Within r2SCAN+rVV10, the (001) facet of orthorhombic Hf2CrN3 in #71 (18.4-Å-thick slab) is found to have a vacuum work function of 3.9 eV. The (010) facet of orthorhombic TaVWSi6 in #42 (15.8-Å-thick slab) was studied in PBEsol, where its vacuum work function equals 4.3 eV. Within HSE06, the (100) facet of monoclinic Fe3Pt2Ni in #12 (12.8-Å-thick slab) is found to have a vacuum work function of 4.9 eV. Within r2SCAN+SOC, the (100) facet of orthorhombic Au2GeSb in #59 (12.5-Å-thick slab) is found to have a vacuum work function of 4.6 eV. The (10-10) facet of rhombohedral Sc3Pt4In in #166 (4.0-Å-thick slab) was studied in PBEsol, where its vacuum work function equals 3.5 eV. Within r²SCAN, the (100) facet of monoclinic Sc5SeS5 in #12 (10.9-Å-thick slab) is found to have a vacuum work function of 3.4 eV. The (100) facet of tetragonal BaCuSe2 in #129 (9.1-Å-thick slab) was studied in r2SCAN+SOC, where its vacuum work function equals 4.7 eV. Within LDA, the (110) facet of tetragonal CoNiCu in #99 (6.9-Å-thick slab) is found to have a vacuum work function of 5.1 eV. The (110) facet of tetragonal Ti2Ru3Ni2Al3 in #99 (6.4-Å-thick slab) was studied in PBEsol, where its vacuum work function equals 4.8 eV. The (100) surface of YPtZnAl2 in I4mm (6.1 Å film) was studied in HSE06, where its vacuum work function equals 4.0 eV. The (111) facet of L12 CoPt3 (11.1-Å-thick slab) was studied in SCAN+rVV10, where its vacuum work function equals 5.4 eV. The (11-20) facet of rhombohedral Hf2InN in #160 (6.4-Å-thick slab) was studied in r²SCAN, where its vacuum work function equals 3.4 eV. Within PBEsol, the (010) facet of orthorhombic Ti4Ni2P3 in #38 (21.4-Å-thick slab) (remark: doubtful: the smearing may have much effect on the result) is found to have a vacuum work function of 3.7 eV. The (110) surface of ThSe in Pm-3m (15.3 Å film) was studied in r2SCAN+SOC, where its vacuum work function equals 2.4 eV. The (100) facet of tetragonal LaSnSe in #129 (16.7-Å-thick slab) was studied in HSE06, where its vacuum work function equals 3.6 eV. The (001) facet of tetragonal AuCu3Al2 in #141 (23.0-Å-thick slab) was studied in HSE12s, where its vacuum work function equals 4.5 eV. The (100) facet of triclinic Au8ZnAl2 in #2 (9.0-Å-thick slab) was studied in HSE06 (remark: doubtful: the cells may differ in a second way, such as a distortion that only some of them made, so their differences needn't come from the stated change), where its vacuum work function equals 4.6 eV. The (101) surface of Sc2Cu2Sn in P4/mbm (4.7 Å film) was studied in r²SCAN, where its vacuum work function equals 3.2 eV. The (110) facet of tetragonal Sr4ZnIn3 in #123 (13.9-Å-thick slab) was studied in r²SCAN, where its vacuum work function equals 3.0 eV. Within r2SCAN+SOC, the (10-11) facet of rhombohedral Ta6V7 in #166 (8.5-Å-thick slab) is found to have a vacuum work function of 4.1 eV. Within r²SCAN, the (11-20) facet of hexagonal Cr4InAlC2 in #187 (5.7-Å-thick slab) (remark: doubtful) is found to have a vacuum work function of 4.4 eV. A film with its surfaces parallel to the (001) planes of diindium selenide (ca. 9 Å thick, outermost indium exchanged for thallium) was studied in PBEsol, where its vacuum work function equals 3.3 eV. The (100) facet of orthorhombic manganese monoboride in #63 (4.4-Å-thick slab) was studied in r²SCAN, where its vacuum work function equals 4.3 eV. Within r2SCAN+D3(BJ), an ultrathin sheet of hexagonal Ni3GaTe2 in #194 (number of layers: 4) is found to have a vacuum work function of 4.4 eV. Within HISS, a film with its surfaces parallel to the (101) planes of Sr2Ag2In (with a thickness of about 9 Å, orientation given in the ordered crystal's own axes) is found to have a vacuum work function of 2.7 eV. Within r²SCAN, the (100) facet of tetragonal AgIn4 in #87 (3.4-Å-thick slab) is found to have a vacuum work function of 4.1 eV. Within MS-B86bl, the (110) facet of tetragonal Ca3Mg4Sc in #123 (10.7-Å-thick slab) is found to have a vacuum work function of 3.1 eV. A (001) film of SrCo4Ge6 (about 8 Å thick (on the ordered crystal's own axes), with Pb for the outermost Ge) was studied in r²SCAN, where its vacuum work function equals 4.3 eV. The (100) surface of CePtSi in I41md (4.1 Å film) was studied in PBEsol, where its vacuum work function equals 3.0 eV. Within HSE06, a film with its surfaces parallel to the (001) planes of ScNiAl2 (ca. 13 Å thick, outermost aluminum exchanged for zinc) is found to have a vacuum work function of 4.1 eV. Within PBEsol, the (101) facet of tetragonal TaNb4Ru5 in #83 (11.2-Å-thick slab) is found to have a vacuum work function of 4.0 eV. The (110) surface of Y3PdCu2 in P4/mmm (9.7 Å film) was studied in r2SCAN+rVV10, where its vacuum work function equals 3.3 eV.